Calculated properties

## a single C adatom on monolayer MoS2
r2SCAN+rVV10 results
remark: the adatom is metastable, as it's lower once it enters or rearranges the surface
minimum adatom–S distance in the ground-state adsorption geometry: 1.79 Å
h_ad at the global-minimum site (zero at the clean surface's outermost atom): -0.07 Å
net atomic charge from Bader analysis at the most stable site: -0.57 e
abs(μ_spin) on the adatom (Hirshfeld, lowest site): 0.02 μ_B